GaSiO$_3$ [I4$_1$/a]
functional: r2SCAN
formation energy: -2.39 eV atom⁻¹

Co$_8$Ni$_{23}$In [P4/mmm]
functional: r2SCAN
formation energy: 0.04 eV atom⁻¹

Hf$_2$B$_3$ [Cmcm]
functional: r2SCAN
formation energy: -0.96 eV atom⁻¹

K$_2$SnTe$_3$ [Cmce]
functional: r2SCAN+rVV10
formation energy: -0.84 eV atom⁻¹

PrOS [Cmce]
functional: r2SCAN
formation energy: -2.77 eV atom⁻¹

BaZn$_2$Sb$_2$ [Pnma]
functional: r2SCAN
formation energy: -0.67 eV atom⁻¹

MgHf4N5 [I4/m]
functional: r2SCAN
formation energy: -1.86 eV atom⁻¹

Sc$_2$SiS [I4$_1$/amd]
functional: r2SCAN
formation energy: -1.44 eV atom⁻¹

Zr$_3$Ru$_3$SiP$_2$ [P$\bar{6}$2m]
functional: r2SCAN
formation energy: -1.19 eV atom⁻¹

NaAg$_7$Cd$_4$Ge$_4$S$_{16}$ [P1]
functional: r2SCAN
formation energy: -0.50 eV atom⁻¹

Sb$_3$TeSe$_6$ [P2$_1$/m]
functional: r2SCAN+rVV10
formation energy: -0.14 eV atom⁻¹

ZnHfN$_2$ [P3m1]
functional: r2SCANh
formation energy: -1.20 eV atom⁻¹

Sb8S3 [R-3m]
functional: r2SCAN+rVV10
formation energy: -0.09 eV atom⁻¹

Zr$_4$CuP [P4/mcc]
functional: r2SCAN
formation energy: -0.62 eV atom⁻¹

TlCuHfSe$_3$ [Pnma]
functional: r2SCAN+rVV10
formation energy: -0.99 eV atom⁻¹

Dy$_2$ThRu [Pnma]
functional: r2SCAN
formation energy: -0.39 eV atom⁻¹

Sr2FeUO6 [P21/c]
functional: r2SCAN+U
formation energy: -3.00 eV atom⁻¹

La$_3$ScO$_6$ [R$\bar{3}$]
functional: HSE06
formation energy: -3.57 eV atom⁻¹

AgZnGaSe$_3$ [I$\bar{4}$2d]
functional: HSE06+D3
formation energy: -0.62 eV atom⁻¹

CePt$_2$Be$_2$N [I4/mmm]
functional: r2SCAN
formation energy: -1.15 eV atom⁻¹

Cd$_5$BeSe$_6$ [C2], no spin
functional: HSEsol
formation energy: -0.75 eV atom⁻¹

Ba(OH)$_2$·3H$_2$O [Pnma]
functional: r2SCAN
formation energy: -1.39 eV atom⁻¹
measured: formation enthalpy -442 kcal/mol for Ba(OH)2(H2O)3, or -1.369 eV/atom (298 K)

Ga$_4$GeC$_4$ [P6$_3$mc]
functional: r2SCAN
formation energy: 0.48 eV atom⁻¹

In$_5$Bi [P$\bar{1}$], no spin
functional: r2SCAN
formation energy: 0.00 eV atom⁻¹